First-principles data

α-cristobalite SiO2(101) with 4.9 single silanols per nm², reaction O-Co(EtCp)* + H2O → O-Co(OH)* + EtCpH (co-reactant's ligand exchange; following O-H* + Co(EtCp)2 → O-Co(EtCp)* + EtCpH; the grafted Co is bonded to one O and one OH of the surface), 1.63 nm² cell by transition-state theory on rev-vdW-DF2//r2SCAN+rVV10 (remark: r2SCAN+rVV10 missed its lab check on barriers; a spin crossing wasn't calculated; its electronic state is in doubt; the products lie above the transition state) -> log10(k/s⁻¹) from the adsorbed state at 100 °C -5.4, log10(k/s⁻¹) from the adsorbed state at 200 °C -1.4, log10(k/s⁻¹) from the adsorbed state at 300 °C 1.2, log10(k/s⁻¹) from the adsorbed state at 400 °C 3.0